Crystal, Symmetry, System, Functional, Calculated VBM–CBM gap [eV]
trigonal Hf2Sn3S4Se6, No. 156, (0001)-plane biaxial strain: +1.5%, HSE06+D3(BJ), 1.3